First-principles data

* FeCsO₂ (#33): r2SCAN+U+rVV10 formation energy -1.79 eV/atom
* CuRb₃C₄ (#194): DD-r2SCANH with spin-orbit coupling calculated band gap 5.24 eV
* LiFeS2 (R3m): HSE06 calculated least direct gap 1.88 eV
* Fe2Hf5O12 (P-1): PBE largest atomic moment 3.31 μB, magnetisation 0.00 T, size of the spin polarisation at Fermi level 0.0 %, lead of parallel spins over the best other order -1 meV per magnetic atom